First-principles data

Within DFT-PBE, InAlO3 (indium aluminum oxide) (Cc) is found to have a bulk modulus of 87 GPa.

Within DFT-r2SCAN, a substitutional aluminum impurity at the germanium site (Al_Ge) (site 2 of 2) in Ge3SiO8 (C2) (1 of 6 replaced) (remark: doubtful) is found to have a substitution energy of -0.92 eV.

Within DFT-r2SCAN, the (010) facet of shcherbinaite (V2O5) (11.6 Å thick film) is found to have an electron affinity of 5.47 eV. Measurements on V2O5 (Pmmn) find an electron affinity of 6.46 eV.

A neutral missing zinc atom (v_Zn) (site 1 of 2) in HgZn2S3 (mercury zinc sulfide) (P63mc) (36-site supercell, all Δμ = 0 relative to the elemental phases) was studied in MACE-MPA-0 (machine-learned potential), where its formation energy equals 3.38 eV.

The (010) surface of monoclinic NbTe2 (C2/m) (3.6 Å film) was studied in PET-OMAD-S (machine-learned potential), where its surface energy equals 0.63 J/m2.

Within DFT-r2SCAN, a neutral N vacancy (next to 3 Nb and 3 Zr) in Hf2Zr2NbN5 (R3m) (40-atom cell, from the pure elements) is found to have a formation energy of 2.48 eV.

BaZrTe6 (barium zirconium telluride) (Amm2) was studied in vdW-DF-C09, where its density of states within about 0.2 eV of the Fermi level equals 0.401 states/eV per atom.

Within DFT (LDA), a two-dimensional crystal of CdTeMoO6 (P-421m) (N = 2 layers) is found to have a calculated smallest direct gap of 3.006 eV. Experiment gives bulk CdTeMoO6 (tetragonal, P-421m) a band gap of 3.59 eV.

Within DFT-PBEsol, a substitutional nitrogen impurity at the oxygen site (N_O) (site 5 of 6) in WV3O8 (tungsten vanadium oxide) (Pmm2) (doped with 6.25% nitrogen) is found to have a density of states within about 0.4 eV of the Fermi level of 0.420 states/eV per atom, a spin polarisation near the Fermi level of 29.31 %, a net spin moment of the cell of 7.521 μB and a largest spin moment on one atom of 1.268 μB.

A neutral Al vacancy in a sheet of AlCl3 (32-atom cell, Al-rich) was studied in DFT (LDA), where its formation energy equals 8.79 eV.

MgCdSe2O8 (C2/m) was studied in PBE+D3 (remark: doubtful: it includes the strain energy of another functional's geometry), where its energy of mixing from MgSeO4 and CdSeO4 in the Cmcm structure equals -4.537 meV/atom.

A substitutional strontium impurity at the lanthanum site (Sr_La) in Mg2LaTaO6 (magnesium lanthanum tantalum oxide) (R-3) (1 of 4 replaced) was studied in DFT-PBEsol, where its substitution energy equals 3.63 eV.